We ran SOGGA on tetragonal ZrTiIr4Cu2 (space group P4/mmm) (at a pressure of 6 GPa) and found that its computed band gap is 0.0 eV.
When Sn7S6Te (space group R-3m) (on the lattice of Pb7S6Te) is calculated with GGA-PBEsol, the computed band gap is 0.0 eV.